DFT results

AlBAs2 [R3m], -3% uniaxial strain along [1-100] by CHGNet 0.3.0 (machine-learned potential) (remark: doubtful: it relaxed to a cell whose proportions differ from the given one's by over 8%) → volume 17.9 Å³/atom
Zn2SnO4 [I-42d, no. 122] by PET-OMat-S (machine-learned potential) → volume 13.7 Å³/atom
HfTiPd2W2 [Imm2] by HSE12s → volume 16.9 Å³/atom
CoPS [P213] by GGA-PBEsol → volume 12.7 Å³/atom
Hf2Co3Al [Cmmm, no. 65] by PET-OMat-S (machine-learned potential) → volume 14.5 Å³/atom
SrPdH4 [Immm, no. 71] by r2SCAN+rVV10 → volume 12.1 Å³/atom
Ti2WRh3 [P4/mmm, no. 123] by HSE → volume 14.5 Å³/atom
SrCaLi2Sn2 [P-3m1] by HSE → volume 27.1 Å³/atom